First-principles data

clean (001) surface of silicon with 2×1 periodicity, reaction SiH3CH3(g) → SiH2CH3* + H* (dissociative adsorption) at the two atoms of one dimer (bare Si and bare Si), lateral cell area of 2.36 nm² by RPBE//r2SCAN+rVV10 (remark: r2SCAN+rVV10 missed its lab check on barriers) → Ea (relative to the adsorbed state) 0.21 eV, apparent activation energy (TS relative to the separated reactants) 0.28 eV, reverse activation energy 1.95 eV, max(Ej − Ei) over all states i and later states j of the reaction path 0.28 eV
α-quartz SiO2(0001) with 9.7 geminal OH groups per nm², etch step (*O)2Si(OH)2 + HF(g) + H2O(g) → (*O)2SiF(OH) + H2O(g) + H2O(g) (HF replacing OH, with H2O as the proton's relay), A = 1.44 nm² per surface cell by HSE06-D3(BJ)//r2SCAN+rVV10 (remark: r2SCAN+rVV10 missed its lab check on barriers) → activation energy Ea, referenced to the adsorbed state 0.81 eV, energy of the transition state relative to the isolated reactants -0.20 eV, reverse activation energy from the adsorbed products 0.95 eV, overall activation barrier including product desorption (maximum energy increase from any state to a subsequent one) 1.09 eV